Calculated properties

amorphous SiO2 surface with an OH density of 4.1 nm⁻², reaction [C11H19O2]* + HfCp(NMe2)3 → NMe2* + [C11H19O2]Hf(C5H5)(NMe2)2 (HfCp(NMe2)3 = (cyclopentadienyl)tris(dimethylamido)hafnium) at a full inhibitor layer of 2,2,6,6-tetramethyl-3,5-heptanedione (enol) (bound by Hthd + OH* → C11H19O2* + H2O; 1.4 per nm²), 10 Pa gas pressure, 1.45 nm² cell / transition-state theory on HSE06-D3(BJ)//r²SCAN+rVV10 (remark: not checked against measurements; from a constrained structure, not a true saddle; one patch of a glass that a learned potential made; the final products' energy is unknown; the reference layer relaxed to a lower form; the slab has a lower form; with estimated vibrations) / log10 of the net rate per site in s⁻¹, ignoring competing reactions (150 °C): -49.6 / log10 of the net rate per site in s⁻¹, ignoring competing reactions (250 °C): -41.2 / log10 of the net rate per site in s⁻¹, ignoring competing reactions (350 °C): -35.5
bare Ru(0001), reaction Ru(dmpd)2 → C14H21Ru* + H* (by C-H scission; Ru(dmpd)2 = bis(2,4-dimethylpentadienyl)ruthenium) at a full inhibitor layer of acetylacetone (enol) (bound by Hacac → C5H7O2* + ½ H2; 2.5 per nm²), 1.57 nm² cell, gas at 10 Pa / transition-state theory on optB88-vdW//r²SCAN+rVV10 (remark: not checked against measurements; an unconfirmed saddle; assumes that the H is carried off; the inhibitors move aside, over an unknown barrier; with estimated vibrations) / log10 of the net rate per site in s⁻¹, ignoring competing reactions (150 °C): -2.6 / log10 of the net rate per site in s⁻¹, ignoring competing reactions (250 °C): -2.6 / log10 of the net rate per site in s⁻¹, ignoring competing reactions (350 °C): -2.6
amorphous Si3N4 with 4.3 NH2 and 4.3 NH per nm², reaction C5HF6O2* + H* → Hhfac at a full inhibitor layer of hexafluoroacetylacetone (enol) (bound by Hhfac + NH2* → C5HO2F6* + NH3; 1.7 per nm²), 1.16 nm² cell / transition-state theory on HSE06-D3(BJ)//r²SCAN+rVV10 (remark: r2SCAN+rVV10 missed its lab check on layers' densities and losses; its edge-sharing tetrahedra may be unusually reactive; one patch of a glass that a learned potential made; the slab has a lower form) / log10 of the net rate per site in s⁻¹, ignoring competing reactions (150 °C): -32.1 / log10 of the net rate per site in s⁻¹, ignoring competing reactions (250 °C): -23.4 / log10 of the net rate per site in s⁻¹, ignoring competing reactions (350 °C): -17.5 / log10 of the net rate per site in s⁻¹, ignoring competing reactions (450 °C): -13.3
bare (110) face of tungsten, reaction HfCl4 → HfCl3* + Cl* at a full inhibitor layer of C6H6 (bound by C6H6 → C6H5* + ½ H2; 2.7 per nm²), 10 Pa gas pressure, 1.48 nm² cell / transition-state theory on rev-vdW-DF2//r²SCAN+rVV10 (remark: not checked against measurements; from a constrained structure, not a true saddle; the product can fall back, so it assumes a further step that takes 1 s; the top may be a constrained point on the way into the layer; with estimated vibrations) / log10 of the net rate per site in s⁻¹, ignoring competing reactions (150 °C): -10.4 / log10 of the net rate per site in s⁻¹, ignoring competing reactions (250 °C): -11.1 / log10 of the net rate per site in s⁻¹, ignoring competing reactions (350 °C): -11.5
amorphous Al2O3 with 7.2 OH per nm², reaction [C6H6N]* + W(CO)6 → [C6H6N]W(CO)5* + CO at a full inhibitor layer of aniline (bound by aniline + OH* → C6H6N* + H2O; 4.5 per nm²), 1.11 nm² cell, gas at 10 Pa / transition-state theory on ωB97M-V//r²SCAN+rVV10 (remark: not checked against measurements; a structure isn't fully relaxed; from a constrained structure, not a true saddle; one patch of a glass that a learned potential made; the final products' energy is unknown; the slab has a lower form; with estimated vibrations) / log10 of the net rate per site in s⁻¹, ignoring competing reactions (150 °C): -54.8 / log10 of the net rate per site in s⁻¹, ignoring competing reactions (250 °C): -44.5 / log10 of the net rate per site in s⁻¹, ignoring competing reactions (350 °C): -37.4
amorphous HfO2 surface with an OH density of 6.7 nm⁻², reaction [C6H5N]H* + HfCp2Me2 → [C6H5N]Hf(C5H5)2Me* + CH4 (HfCp2Me2 = bis(cyclopentadienyl)dimethylhafnium) at a full inhibitor layer of aniline (bound by aniline + OH* → C6H6N* + H2O; 4.2 per nm²), less one molecule per cell,, 10 Pa gas pressure, 1.19 nm² cell / transition-state theory on optB88-vdW//r²SCAN+rVV10 (remark: not checked against measurements; one patch of a glass that a learned potential made; with estimated vibrations) / log10 of the net rate per site in s⁻¹, ignoring competing reactions (150 °C): -12.2 / log10 of the net rate per site in s⁻¹, ignoring competing reactions (250 °C): -10.5 / log10 of the net rate per site in s⁻¹, ignoring competing reactions (350 °C): -9.3